At the r2SCAN with spin–orbit coupling level, holes in the valence band of In2BaAs2 in P2/m, no. 10 (remark: The undoped crystal's own electrons and holes change the coefficient by 10 μV/K or more up to 10¹⁸ per cm³ at 600 K and up to 10¹⁹ at 900 K, and the second set's often at heavier doping and lower temperature too. Those values hang on the gap, and on giving electrons and holes the same relaxation time. r2SCAN usually makes a gap too narrow. HSE06 gives these bands a gap of 0.67 eV) shows a Seebeck coefficient at 600 K (doping 1e+18 per cm³) of 467 μV/K, a Seebeck coefficient at 600 K (doping 1e+19 per cm³) of 303 μV/K, a Seebeck coefficient at 600 K (doping 1e+20 per cm³) of 130 μV/K and a Seebeck coefficient at 600 K (doping 1e+21 per cm³) of 46 μV/K. At the r2SCAN and HSE06 level, InGd3O6 in Cmc2_1, no. 36 shows a highest polar longitudinal frequency of 646 cm-1. At the r²SCAN level, 21H-SiC in P3m1 (at 600 K) shows a median free path (heat carriers) of 140 nm, a median speed (heat carriers) of 6.7 km/s and a median lifetime (heat carriers) of 18 ps. According to r2SCAN+rVV10, SnCdSbP in I2_12_12_1, no. 24 (temp. 600 K) has a lattice thermal conductivity of 2.4 W/(m K), an isotopically pure lattice thermal conductivity of 2.4 W/(m K), a lattice thermal conductivity in 100 nm grains of 1.4 W/(m K), a lattice thermal diffusivity of 1.8 mm²/s, an isochoric heat capacity of 1.38 MJ/(m³ K) and a heat capacity weighted anharmonic linewidth percent of frequency of 3.2.